Calculated properties

Sr7Pa4MoF44 (P1, no. 1); r²SCAN (remark: the magnetic order is undecided); largest atom-resolved magnetic moment 0.76 μ_B; volume magnetization μ0M 0.03 T; energy by which FM order is favored over the best competing order -1 meV per magnetic atom
CdTi2O5 (Cmcm); HSE; electron complexity factor (HSE06) 1.4; HSE06 conduction-band effective mass in the light-mass direction 1.17 m0; HSE06 electron effective mass along the heaviest direction 9.91 m0; minimum vertical separation between the two lowest conduction bands near the CBM (HSE06) 0.12 eV; assured electron complexity factor (HSE06) 1.4; assured DOS mass md* for electrons from HSE06 2.44 m0
Ag2CdGeTe3Se (Cm), (010) surface; r2SCAN+rVV10 (remark: perhaps lowered by a distortion); surface energy 0.49 J/m2
Ba16Zr3Ti12ReO48 (R3m, no. 160); r²SCAN; mass density 6.21 g/cm^3; decomposition energy ΔEd (compound minus competing phases) 3 meV per atom; atomization energy per atom 6.50 eV per atom